Simulation summary

harmonic transition-state theory on optB88-vdW//rev-vdW-DF2 predicts that Mo(C6H6)(CO)3* dissociation into Mo(CO)3* and C6H6* on H-precovered Mo(110) (11.4 H/nm²) (lateral cell area: 1.75 nm²) (remark: the same calculation in rev-vdW-DF2 missed its lab check on clean surfaces' barriers; the surface itself rearranges; only an estimate, as no saddle converged; may be too fast, as any rise to the separated fragments isn't counted) has a log10 k_fwd (s⁻¹) at 200 °C of -30.7, a log10 k_fwd (s⁻¹) at 300 °C of -22.9, a log10 k_fwd (s⁻¹) at 400 °C of -17.5 and a base-10 logarithm of the reaction probability per incident gas molecule at 300 °C, if not blocked by the layer of -6.4.
LAK on r²SCAN geometries gives an O atom (bonded to 1 In, 1 Ga and 2 Zn; 2.79 Å from the defect) at an O vacancy holding one H (charge -1; as H on metal; the missing O was bonded to 3 In and 1 Ga; nearest metals Ga at 1.6 Å, In at 1.8 Å, In at 2.3 Å, In at 2.7 Å and In at 3.4 Å) in amorphous oxide with a metal composition of In:Ga:Zn = 3:1:1 (remark: such values missed their lab check; a learned potential made the glass; metals trap two of the electrons, and in HSE06 such forms are almost never as stable as charge +1) a ¹⁷O NMR quadrupolar coupling parameter C_Q of -2.34 MHz.
PBE0-D3(BJ)//ωB97X-D3(BJ) gives an intermediate of the gas-phase ligand exchange Al(C2H5)F2 + Zn(C2H5)2 → Al(C2H5)2F + Zn(C2H5)F (singlet, with both the old and the new bonds) (remark: not checked against measurements) an enthalpy at 298 K with respect to the infinitely separated reactants of -75.6 kJ/mol.
r²SCAN molecular dynamics predicts that one impact of a neutral 25 eV Xe atom on surface obtained by adding 13.5 F atoms per nm² to pristine Si(100) with tilted dimers in p(2×2) order (along the surface normal, aiming point 0.1 Å from the uppermost Si atom, trajectory missing F 0.8 Å above the top by 1.30 Å and F 0.6 Å above the top by 1.50 Å, 0 K slab, at the instant of maximum force on the projectile) (remark: one trajectory, not a mean) has a force on the bombarding species of 21.9 eV/Å, a projectile–Si nearest-neighbor distance of 1.96 Å and a kinetic energy carried by the projectile of 10.09 eV.
transition-state theory on RPBE with r²SCAN+rVV10's prefactor predicts that a Fe adatom on Au(100) (remark: the same calculation in r2SCAN+rVV10 missed its lab check on barriers; the prefactor is assumed, and may be tenfold off; only a scale, as the barrier is under 3 kT) has a site-exchange rate per path with a top-layer atom, 250 °C of 4.1e+11 s⁻¹ and a site-exchange rate per path with a top-layer atom, 400 °C of 7.4e+11 s⁻¹.
RPBE//r²SCAN+rVV10 gives the reaction O-H* + BCl3 → O-BCl2* + HCl (first ligand exchange) on chlorinated α-Al2O3(0001) with 5.1 terminal Cl and 5.1 bridging OH per nm² (lateral cell size 1.37 nm²) (remark: r2SCAN+rVV10 missed its lab check on barriers; other bonds change too) an E(TS) − E(adsorbed products) of 0.89 eV.
rev-vdW-DF2 predicts that an ordered monolayer of the sulfonic acid C18H38O3S (R-SO3H → RSO3* + ½ H2, R = octadecyl) on bare Pt(111) surface (surface density 5 molecules per nm², 1 in each cell) (remark: this kind of calculation missed its lab check; such changes were mostly too negative; includes a rearrangement of the surface) has a WF shift vs. uncoated substrate of -2.43 eV.
transition-state theory on RPBE//r²SCAN+rVV10 predicts that the etch step (*N)2(*NH)SiH + HF(g) → (*N)2SiHF···*NH2 (HF adding across the Si-N back bond (to *NH)) on β-Si3N4(0001) with a mixed termination of 6.0 NH2 nm⁻² and 6.0 NH nm⁻² (1.50 nm² slab model) (remark: r2SCAN+rVV10 missed its lab check on barriers; a higher saddle may lie on the way) has a log base 10 of the per-second reaction rate constant of the adsorbed species at 25 °C of -8.4, a log base 10 of the per-second reaction rate constant of the adsorbed species at 250 °C of 0.7 and a log base 10 of the per-second reaction rate constant of the adsorbed species at 600 °C of 5.5.
r2SCAN meta-GGA gives the (Sc_Al + Ge_Al) complex in w-aluminum nitride (q = -1) a N Bader charge (one atom, 2.0 Å from the defect center) of -2.22 e, a N Bader charge (one atom, 2.3 Å from the defect center) of -2.21 e, a ⟨q_Bader⟩ over 2 N atoms at 2.6 Å from the defect centre of -2.29 e, a ⟨q_Bader⟩ over 2 Al atoms at 2.7 Å from the defect centre of 2.41 e, a ⟨q_Bader⟩ over 2 Al atoms at 2.9 Å from the defect centre of 2.41 e and a ⟨q_Bader⟩ over 2 N atoms at 3.0 Å from the defect centre of -2.19 e.
HSE06 hybrid DFT gives Ge on Zr's site next to Sr on Zr's site in monoclinic ZrO2 [P21/c] (charge -1, spin 1/2, about C1 symmetry, nucleus: Zr with 7 O at 2.00 to 2.36 Å, 2.15 Å from the atom with the most spin) (remark: this charge is never the stable one; the isotropic part lacks core polarization) a Zr-91 spin-dipolar hyperfine constant A_dip (A∥ = A_iso + 2A_dip) of -0.65 MHz.
r²SCAN+rVV10 predicts that a gain peak (mostly the symmetric C-H stretch of CH3 bonded to Si) in the infrared difference spectrum (after less before, reacting groups only, field normal to the surface, 20 cm-1 line width) of the step O-H* + SiMe3(NMe2) → O-SiMe3* + HNMe2 on (101)-oriented alpha-cristobalite SiO2 with 4.9 Q3 Si-OH surface sites per nm² (A_cell = 1.6 nm²) (remark: not checked against measurements; the product may have lower forms) has an increase in infrared intensity per cell (equivalent single line of the same height) of 1.3 km/mol.
HSE06 hybrid DFT gives substitutional N on a threefold-coordinated Ge site with three Ge neighbors near the GeO2/Ge(001) interface (distance from interface 2 into the Ge: 1.5 Å) (remark: one site in one model) a net spin magnetic moment in charge state -2 of 0.00 Bohr magnetons, a shortest interatomic distance from the N atom to a bonded neighbour, Ge, charge state -2 of 1.846 Å and an IAO-based partial atomic charge on N at total charge -2 of -0.93 e.
LAK on r²SCAN geometries gives an O atom (bonded to 4 In; 3.77 Å from the defect) (the lower in coupling of 2 such) at an O vacancy with one H 3.3 Å away (charge -1; as H on metal; the missing O was bonded to 2 Ga and 1 Zn; the metals nearest to the vacant site are Ga at 1.6 Å, In at 2.0 Å, Ga at 2.2 Å, Zn at 3.3 Å and In at 3.7 Å) in amorphous oxide with a metal composition of In:Ga:Zn = 10:1:1 (remark: such values missed their lab check; a learned potential made the glass; it may ionize in a larger cell; metals trap two of the electrons, and in HSE06 such forms are almost never as stable as charge +1; includes a lasting rearrangement of the glass) a ¹⁷O NMR quadrupolar coupling parameter C_Q of -2.61 MHz.
r2SCAN meta-GGA gives an O atom (bonded to 2 Ga and 1 Zn; 2.57 Å from the defect) at an O vacancy (charge +2; the missing O was bonded to 1 Ga and 3 Zn; nearest metals Zn at 2.2 Å, Ga at 2.2 Å, Zn at 2.2 Å, Zn at 2.6 Å and Ga at 3.2 Å) in amorphous oxide with a metal composition of In:Ga:Zn = 2:1:3 (remark: such values missed their lab check; a learned potential made the glass; includes a lasting rearrangement of the glass) a ¹⁷O NMR quadrupolar coupling parameter C_Q of 5.42 MHz and a ηQ of 0.45.
PBEsol on rescaled r²SCAN geometries predicts that a free-standing 1.47 nm thick (0001) film of Ta2N [P-3m1] (9 atomic layers, both faces Ta-terminated and cut 1.26 Å above the next N layer, 300 K, current along [11-20]) (remark: not checked against measurements) has a ballistic-limit G/W of 10.2 G₀/nm, an area-normalized ballistic conductance of 0.540 ×10¹⁵ S/m², a conductance per unit cross section relative to bulk in the ballistic limit of 0.781 and a (σ/τ)/(σ/τ)_bulk at equal constant τ of 0.570.
r2SCAN meta-GGA predicts that SiGe (F-43m) with Se on 3.12% of the Si sites (7.3×10²⁰ cm⁻³) (ordered alloy, periodic array of neutral dopants, at the undoped r2SCAN lattice, site symmetry -43m, no spin-orbit coupling) (remark: not checked against measurements; its carriers are neither clearly free nor bound) has a host-core-aligned shift of the valence band maximum (VBM) with doping of -0.099 eV, a spectral weight retained by the valence band edge of 96 % and a fraction of the valence band edge state on selenium of 2.1 %.
rev-vdW-DF2 predicts that substitutional Ti_Al at the coincidence boundary between Al3Sc (111) and two graphene sheets (one solute atom per 0.87 nm², matched at 3:16 surface cells, rotated by 30°, graphene strained by 1.8% and 1.8%) (remark: not checked against measurements; an idealized interface, with no sites tried inside the graphene) has a solute segregation energy to the energetically preferred site from a substitutional site in bulk Al3Sc (negative if bound) of 0.07 eV.
r2SCAN meta-GGA predicts that an O atom (bonded to 2 In and 2 Zn; 3.00 Å from the defect) at an O vacancy holding two H (charge +2; as one H on metal and a hydroxyl; the missing O was bonded to 3 In and 1 Zn; nearest metals Zn at 1.8 Å, In at 2.2 Å, In at 2.3 Å, In at 2.8 Å and In at 3.0 Å) in indium zinc oxide (amorphous, 1 In per 1 Zn) (remark: such values missed their lab check; a learned potential made the glass) has a ¹⁷O NMR quadrupolar coupling parameter C_Q of 1.46 MHz and a ηQ of 0.05.
rev-vdW-DF2 gives Cu(iPr-amd) adsorbed on Al-terminated θ-CuAl2(001) precovered with 0.5 iPr-amd per nm² (1.83 nm² cell, iPr-amd: N,N'-diisopropylacetamidinate) (remark: this method missed its lab check on clean surfaces) a chemisorption or physisorption energy (negative if bound) of -4.28 eV and an adsorption energy relative to that on the clean surface (positive = destabilized) of 0.04 eV.
ωB97M-V/C-PCM//B3LYP-D4 predicts that the aqueous cleavage of the Si-H bond of Si-H at a corner of a ten-atom cage cut from silicon and capped with H, as on a (111) face (a cluster model of silicon) by water (helped by NH3) (3 extra explicit H2O, [etchant] = 1 M, associative alternative to the lowest pathway found) (remark: this method missed its lab check) has a maximum Gibbs energy rise from the reactants or any minimum to a later transition state at 25 °C of 126.6 kJ/mol.
HISS predicts that an N vacancy near the interface of Si3N4 deposited on the polar faces of Al0.25Ga0.75N (distance into Al0.25Ga0.75N from interface 1 of 3.9 Å, interface 1 being the metal-polar (0001) face of Al0.25Ga0.75N against Si3N4, neighbours 4 Ga) (remark: one site in one model; the same calculation in HSE06 missed its lab check) has a +3/+1 trap level above the Al0.25Ga0.75N valence band edge of 1.06 eV, a +1/0 trap level above the Al0.25Ga0.75N valence band edge of 3.55 eV and a 0/-1 trap level above the Al0.25Ga0.75N valence band edge of 3.84 eV.
r²SCAN ΔSCF predicts that a Ga atom (with a share of the trapped electrons; neighbours O at 1.85, 1.92 and 1.92 Å; nearest metal In at 2.57 Å; 5.11 Å from the defect) at an O vacancy holding one H (charge -1; as H on metal; the missing O was bonded to 1 In and 3 Ga; nearest metals Ga at 1.4 Å, Ga at 2.0 Å, Ga at 2.3 Å, In at 3.1 Å and Ga at 3.3 Å) in indium gallium oxide (amorphous, 1 In per 2 Ga) (remark: not checked against measurements; a learned potential made the glass; metals trap two of the electrons, and in HSE06 such forms are almost never as stable as charge +1; without the cell's charged background, about 0.2 eV higher per unit of positive charge) has a gallium 2p core-level binding energy minus its mean value in the film without defects of -0.64 eV.
DD-PBE0 on HSE06 geometries predicts that the (W_Hf + Al_Zr) complex in HZO [Pc] (polar orthorhombic phase, Hf and Zr in alternate (001) planes, charge -1, spin 1, about C1 symmetry, nucleus: Hf with 7 O at 2.05 to 2.24 Å, 3.46 Å from the atom with the most spin) has a Voronoi spin population of the atom of 0.003 electrons.
r²SCAN+rVV10 predicts that an N atom (in H3N2; bonded to H and N, and to In of the surface) of the adsorbed product of the step N2H4 → NHNH2* + H* (N2H4 dissociates at a bond to H) on clean InAs(110) slab (coverage = 0.64/nm2) (remark: the product may have lower forms) has an interatomic distance between bonded N and H atoms of 1.02 Å, a bond distance R(N–N) of 1.45 Å, a N–In bond length to the surface of 2.15 Å and a vertical position with respect to the top non-H surface atom prior to adsorption of 1.2 Å.
r2SCAN meta-GGA gives an O atom (bonded to 1 In and 2 Zn at 1.94 to 2.08 Å) in amorphous oxide with a metal composition of In:Ga:Zn = 2:1:2 (undefected host, quenched structure no. 7) (remark: such values missed their lab check; a learned potential made the glass) a ¹⁷O NMR quadrupolar coupling parameter C_Q of -2.95 MHz and a ηQ of 0.56.
TASK on r²SCAN geometries gives c-BN:Mg (F-43m) with Mg_B on 3.12% of B sites, 2.7×10²¹ cm⁻³ (neutral dopants arranged periodically, fixed undoped r2SCAN cell, without spin-orbit interaction) (remark: not checked against measurements; its carriers are neither clearly free nor bound) a total moment μ_tot per dopant of 0.85 Bohr magnetons, a local spin moment m_Mg of 0.02 Bohr magnetons and a magnetic moment on the atoms neighboring Mg of 0.32 Bohr magnetons.
ωB97M-V/SMD//B3LYP-D4 with no outer waters gives aqueous [Ce(H3SiO4)2(OH)(H2O)4] (distorted capped trigonal prismatic, doublet, ligand bound by 2 O, protonated at O ×6; ligand, in any protonation state: silicate) an orbital energy of the HOMO of -7.975 eV, a lowest unoccupied molecular orbital (LUMO) energy (state may be diffuse) of 0.334 eV, an implicit solvation energy of -399.0 kJ/mol and a dipole moment of 27.82 D.
HSE06 hybrid DFT gives the (F_O + Al_Mg) complex in rock-salt magnesium oxide (ground-state structure at each charge state q) (remark: the pair may not be bound; not checked against measurements) a lowest of the three principal elastic dipole components, charge +2, Fermi level pinned to the VBM (positive = lattice dilation) of 0.5 eV, an intermediate principal component of the defect elastic dipole in charge state +2, Fermi energy at the valence-band maximum, positive for a defect that expands the host of 0.5 eV and a maximum principal elastic dipole, charge +2, EF − E_VBM = 0 (positive for expansion) of 2.4 eV.
r2SCAN meta-GGA gives K_B in c-boron nitride a distance between K and its nearest neighbor N in the -2 charge state of 2.00 Å and a K off-site displacement, q = -2 of 0.03 Å.
RPBE on r²SCAN geometries gives Pd diffusion by exchange with a vacancy in zirconium disilicide [Cmcm] (on Si's site, paired with a Si vacancy, axes c < a < b) (remark: the same calculation in r2SCAN missed its lab check) an Ea for diffusion at constant cv of 1.49 eV.
transition-state theory with Eckart tunneling on CCSD(T)//ωB97X-D3(BJ) predicts that Al(CH3)2Cl + SiH2I2 → Al(CH3)2I + SiH2ClI (gas-phase ligand exchange) (remark: not checked against measurements; its basis overbinds saddles with such heavy atoms, so the barrier is probably too low) has a log10 of the high-pressure-limit rate constant (cm³ molecule⁻¹ s⁻¹) at 100 °C of -22.3, a log10 of the high-pressure-limit rate constant (cm³ molecule⁻¹ s⁻¹) at 200 °C of -20.8, a log10 of the high-pressure-limit rate constant (cm³ molecule⁻¹ s⁻¹) at 300 °C of -19.8 and a log10 of the high-pressure-limit rate constant (cm³ molecule⁻¹ s⁻¹) at 400 °C of -19.1.
rev-vdW-DF2 gives Rh(Me-amd)(CO)2* -> Rh(CH3NC(CH3)NCH2)(CO)2* + H* on Rh(111) with 10.2×10¹⁴ Si cm⁻² preadsorbed (1.57 nm² cell, Me-amd: N,N'-dimethylacetamidinate) (remark: this method missed its lab check on clean surfaces' barriers) a transition-state level on the energy profile, with the gas-phase reactant as zero of -2.05 eV.